Calculated properties

Compound	Case	Functional	dTS(C-H), breaking bond [Å]	Transition-state imaginary-mode wavenumber with immobile slab atoms, sign dropped [1/cm]	Transition-state net Bader charge of the adsorbate [e]	Zero-point energy correction to the forward activation energy [eV]
the reaction Rh(Me-amd)(CO)2* → Rh(CH3NC(CH3)NCH2)(CO)2* + H* on Rh(111) precovered with 6.4 CH3 per nm²	1.57 nm² cell, Me-amd: N,N'-dimethylacetamidinate	rev-vdW-DF2	1.56	858	-0.32	-0.20
loss of one H atom from adsorbed CHCCCH to the Al/Ru-terminated RuAl(110) surface, leaving CHCCC* and H*	-	rev-vdW-DF2	1.52	877	-1.55	-0.15